Crystal; Space group; System; Functional; Result
C5FeSe5; C2/c, monoclinic; +1% equibiaxial strain in (100); HSE06; "computed smallest direct gap 2.396 eV; hole mass (harmonic mean over directions) 1.091 m_e"
AlAs3Ga2; Cmc21, orthorhombic; under uniaxial strain of -1% in the [100] direction; HSE06; computed band gap 1.79 eV
Al2C2Mo5N; R-3m, rhombohedral; 15 GPa; PET-OMAD-S (machine-learned potential); volume 11.6 Å³ per atom
monosilane; I-43m, cubic; -2.4% biaxial strain parallel to (111), zero out-of-plane strain; HSE06+D3; computed band gap 8.13 eV